intermetallic Y$_5$Co$_2$Pt (Fmmm, No. 69), Fe$_{\mathrm{Co}}$, 1 of 8 replaced | BLYP (remark: doubtful: it includes the strain energy of another functional's geometry) | substitutional energy 0.59 eV
intermetallic Rh$_4$CuZn$_3$ (I4/mmm, No. 139) | r2SCAN | density of states within about 0.4 eV of the Fermi energy 1.017 states/eV per atom
ZrPd2Si2 (I4/mmm), neutral Si vacancy, 25-atom cell, from the pure elements | PBEsol | formation enthalpy 2.25 eV
ordered In$_{0.5}$Ga$_{0.5}$Se$_{0.125}$Te$_{0.875}$ (Pm, No. 6), In$_{\mathrm{Ga}}$ (q = 0) (site 2 of 4), 32-atom host supercell | r2SCAN+D3(BJ) | mean radial shift ⟨Δr⟩ of the defect's first neighbours (negative if inward) 0.128 Å | displacement d$_{max}$ of the most displaced host atom 0.190 Å
CuAu-ordered CuInS2 (P-4m2), Ru substituting for In, 1 in 8 | PBEsol | substitutional energy 2.10 eV
ordered Ga$_{0.625}$Al$_{0.375}$N (Pm, No. 6) | HSE06 | a 5.105 Å | length of lattice vector b 3.154 Å | c 10.92 Å | lattice parameter β (conventional cell) 90.00 deg
hexagonal delafossite ScCuO$_2$, Pt$_{\mathrm{Cu}}$, 1 of 8 replaced | r2SCAN | total spin moment m$_s$ of the cell 1 Bohr magnetons | largest local spin magnetic moment μ$_{spin}$ 0.257 Bohr magnetons
ordered Mg$_{0.25}$Zn$_{0.25}$Cd$_{0.5}$O (Pmmm, No. 47) | LDA (remark: doubtful: it includes the strain energy of another functional's geometry) | formation enthalpy -1.65 eV/atom
intermetallic BaCaSn, (001) slab, around 10 angstroms thick, outermost barium swapped out for strontium | PBEsol | average nearest-neighbor distance 3.245 Å | z$_{max}$ − z$_{min}$ of the atomic positions 7.699 Å | nearest-neighbour distance from a substitution site to the rest of the slab 3.351 Å
perovskite lanthanum titanium trioxide (Pnma, No. 62), Bi$_{\mathrm{Ti}}$, 1 of 8 replaced | LDA (remark: doubtful: it includes the strain energy of another functional's geometry) | substitutional energy 8.17 eV
Sr4In2Ga (R-3m), (10-11) surface, 14.3 Å film | HSE06 | density of states within about 0.2 eV of the Fermi energy 0.802 states/eV per atom
BaPd$_4$B (barium palladium boride) (Pnma, No. 62), (001) surface, 17.9 Å thick film | SevenNet-0 (machine-learned potential) | E$_{surf}$ 0.68 J m-2
AuBiO$_2$ (gold bismuth oxide) (P2$_1$/m, No. 11), (110) surface, 9.2 Å thick film | OFR2 (remark: doubtful: it includes the strain energy of another functional's geometry) | E$_{surf}$ 0.91 J m-2
Na$_3$NbS$_2$Se$_2$ (Fmm2, No. 42), Sb$_{\mathrm{Se}}$, 1 of 8 replaced | DD-RSH-CAM (remark: doubtful) | calculated largest energy gap near the Fermi level 1.153 eV
intermetallic Au$_5$Ag$_6$Ga(001) (Immm, No. 71), 11.9 Å thick film | PBEsol | density of states within about 0.2 eV of the Fermi energy 0.352 states/eV per atom
intermetallic Ca$_3$PdCu, (010) slab, about 8 Å thick, orientation given in the ordered crystal's axes, with lanthanum in place of the outermost calcium | HSE06 | electron work function 2.77 eV
CaMgF4, (001) film, about 8 Å thick (on the ordered crystal's own axes) | r2SCAN | EA 1.01 eV
Pt$_{12}$AuSb$_3$ (platinum gold antimonide) (P4/mmm, No. 123) | SG4 | density of states within about 0.4 eV of the Fermi energy 0.580 states/eV per atom
CdHg$_2$SSe$_2$ (Cmc2$_1$, No. 36) | vdW-DF2 (remark: doubtful: it includes the strain energy of another functional's geometry) | formation enthalpy -0.16 eV/atom
Rb$_2$CdCl$_2$Br$_2$ (I4/mmm, No. 139), Te$_{\mathrm{Br}}$, 1 of 10 replaced | DD-r2SCANH (remark: doubtful) | calculated largest energy gap near the Fermi level 3.056 eV
Mg$_2$CdSe$_3$ (magnesium cadmium selenide) (Cc, No. 9), As$_{\mathrm{Se}}$ (site 3 of 3), doped with 5.56% arsenic | r2SCAN | calculated largest energy gap near the Fermi level 1.399 eV | calculated energy of the lowest unoccupied state relative to the highest occupied state 0.442 eV
Hf$_4$NbCN$_4$ (R3m, No. 160), H$_{\mathrm{i}}$ (q = 0), 30-atom host supercell | HSEsol | density of states within about 0.4 eV of the Fermi energy 0.256 states/eV per atom
potassium orthovanadate (K$_3$VO$_4$) (I$\bar{4}$2m, No. 121), (100) surface, 13.9 Å thick film | r2SCAN+rVV10 | E$_{surf}$ 0.40 J m-2
samarium disulfide (SmS$_2$) (P2$_1$/c, No. 14) | PBEsol | average volume per atom 20.2 Å3/atom